Calculations on InS in I4/mmm with r2SCAN yield a density of 4.195 g/cm³, a mean distance to the nearest neighbour of 2.656 Å, a lattice constant a of 4.843 Å, a lattice constant c of 9.914 Å and a mean distance from the S site to its 4 nearest neighbours of 2.656 Å. When InS (orthorhombic, Pnnm) is measured, the density is 5.2 g/cm³ (298 K).
Calculations on AlB2N3 in P63mc (at 4 GPa) with DD-r2SCANH yield a calculated band gap of 5.99 eV.